DFT results

Formula; Space group; Case; Theory; Result
wurtzite ZnO; P63mc; Li on Zn's site, charge -1; DFT (r2SCAN); "d_Li–O (4 nearest O) 1.98 Å; stretching force constant between lithium and each of its 4 nearest oxygen atoms 1.5 eV/Å²"
ZnInGaO4; R3m; interstitial Li (Li_i), ordered model, charge +1; DFT-PBEsol; "distance from Li to each of its 4th through 5th closest O neighbors 2.53 Å; k_stretch(Li–O) for the 4th–5th nearest O -0.9 eV/Å²; Li–O distance (6th nearest O atom) 2.54 Å; spring constant along the line from lithium to the 6th closest oxygen atom -0.9 eV/Å²"
monoclinic HfO2; P21/c; Li on Hf's site, charge -3; DFT (r2SCAN); Li–O distance (7th nearest O atom) 2.57 Å
alpha-Al2O3; -; interstitial Li (Li_i), charge +1; DFT (r2SCAN); "d_Li–O (6 nearest O) 1.94 Å; stretching force constant between lithium and each of its 6 nearest oxygen atoms 1.3 eV/Å²; d_Li–Al (2 nearest Al) 2.14 Å; stretching force constant between lithium and each of its 2 nearest aluminum atoms 6.8 eV/Å²"